YScInN3 in Imm2 / HSE06 / calculated band gap: 2.28 eV
(010) AgMo surface in P2_1/m, #11, film 10.2 angstroms in thickness / PBE / calculated band gap: 0.00 eV
Ca2RbCs4As3 in I4/mmm, #139 / RPBE / calculated band gap: 0.41 eV
Suzuki-type VLi6Cl8 / PBEsol / calculated band gap: 1.39 eV